DFT results

low-cristobalite SiO2(101) carrying 4.9 single silanol (≡Si–OH) sites per nm², etch step (*O)2Si(OH)2 + H2O(g) → (*O)Si(OH)3 + *OH (H2O breaking the Si-O back bond, with a neighbouring group of the surface as the proton's relay; once the site has reacted with 1 H2O), 1.63 nm² cell
functional: r²SCAN+rVV10
remark: the product has a lower form; charges from the smooth valence density
total Bader charge of the atoms that came from the gas (with the products adsorbed): -0.13 e